DFT results

r²SCAN+D3(BJ) predicts that α-PtO2 (P-3m1) has an electron effective mass of 0.88 m_e.
rev-vdW-DF2 gives a 2D slab of α-tin monoselenide (Pnma) (2 monolayers) an electron effective mass of 0.14 m_e.
PBE gives the magnesium cadmium zinc telluride MgCdZnTe3 (P3m1) an electron effective mass of 0.09 m_e.
PBE+D3(BJ) gives a 2D slab of 2H-WSSe (2 monolayers) an electron effective mass of 0.60 m_e.
PBEsol predicts that Mg2Ge2C2SeS (Fmm2) has an electron effective mass of 0.35 m_e.
optB88-vdW gives ordered Ga0.5Al0.5Sb0.5As0.5 (I2_12_12_1) an electron effective mass of 0.04 m_e.
LDA predicts that a 2D slab of 3R-molybdenum disulphide (R3m) (5 monolayers) has an electron effective mass of 0.72 m_e.
mBJ predicts that ordered Na0.5Li0.5NO3 (R-3) (remark: doubtful) has an electron effective mass of 5.77 m_e.
PBE gives the yttrium lutetium vanadium oxide YLuV2O8 (I-4) an electron effective mass of 2.55 m_e.
PBE gives the calcium cadmium tin oxide CaCdSn2O6 (R3) an electron effective mass of 0.25 m_e.
PBEsol predicts that HfZrO4 (I41/a) (remark: doubtful) has an electron effective mass of 0.81 m_e.
PBE predicts that Sb2SeTe2 (Pm) (remark: doubtful: the gap is so narrow that the bands may be inverted) has an electron effective mass of 0.12 m_e.
PBEsol predicts that ordered LaAl0.75Ga0.25O3 (R-3) has an electron effective mass of 0.99 m_e.
PBEsol gives titanium orthosilicate (TiSiO4) (Pmn2_1) an electron effective mass of 1.16 m_e.
PBE+D3(BJ) predicts that a sheet of InGa2Se2S (Cm) (2 layers) has an electron effective mass of 0.17 m_e.
PBE predicts that Y2ScAlN4 (I4/mmm) (remark: doubtful) has an electron effective mass of 0.25 m_e.
rev-vdW-DF2 gives a 2D slab of delta-gallium(II) selenide (P6_3mc) (3 monolayers) an electron effective mass of 0.13 m_e.
optB88-vdW predicts that AlNbAs2Br2 (Pm) has an electron effective mass of 0.55 m_e.
PBEsol+U predicts that ordered Sr0.5Ca1.5PbTiO6 (P-4) has an electron effective mass of 0.42 m_e.
rVV10 predicts that a sheet of BP (P63/mmc) (2 layers) has an electron effective mass of 0.09 m_e.
PBEsol gives Y3BiO4SeS (Amm2) an electron effective mass of 0.97 m_e.
PBEsol gives the sodium barium bismuth phosphide Na3Ba3BiP2 (P-6) an electron effective mass of 0.21 m_e.
LDA gives ilmenite cadmium metastannate (R-3) an electron effective mass of 0.18 m_e.
PBE predicts that Sc2TaNbO8 (C2) has an electron effective mass of 2.38 m_e.